## Ti5Sn3 (P63/mcm), (0001) surface
RPBE results
adsorption energy of Cl by RPBE: -2.15 eV
adsorption energy of OH by RPBE: -1.98 eV
adsorption energy of Cl less that of OH by RPBE: -0.17 eV

## Mg2Ti2C (P-3m1), (0001) surface
RPBE results
adsorption energy of Cl by RPBE: -1.96 eV
adsorption energy of OH by RPBE: -1.59 eV
adsorption energy of Cl less that of OH by RPBE: -0.38 eV

## Ti4VSn3 (0001) surface (P-31m)
RPBE results
adsorption energy of Cl by RPBE: -2.07 eV
adsorption energy of OH by RPBE: -1.89 eV
adsorption energy of Cl less that of OH by RPBE: -0.18 eV

## UAl3Si (Cmmm), (010) surface
RPBE results
adsorption energy of Cl by RPBE: -1.55 eV
adsorption energy of OH by RPBE: -1.24 eV
adsorption energy of Cl less that of OH by RPBE: -0.31 eV

## MgTl (0001) surface (R-3m)
RPBE results
remark: relaxed again to a volume 9% larger than its try's
adsorption energy of Cl by RPBE: -0.52 eV

## BeAlB (110) surface (F-43m)
RPBE results
adsorption energy of Cl by RPBE: -1.71 eV

## Ti2VB2C2 (R3m), (10-17) surface
RPBE results
adsorption energy of Cl by RPBE: -1.34 eV
adsorption energy of OH by RPBE: -1.04 eV
adsorption energy of Cl less that of OH by RPBE: -0.30 eV

## CoBe3Al2 (0001) surface (R-3m)
RPBE results
adsorption energy of Cl by RPBE: -1.78 eV
adsorption energy of OH by RPBE: -1.92 eV
adsorption energy of Cl less that of OH by RPBE: 0.14 eV